Simulation summary

When Al6Ga30N36 containing the Ba–S defect complex is calculated with HSE06 level and multiphonon plus radiative capture, with detailed balance, the DLTS peak temperature is 634 K.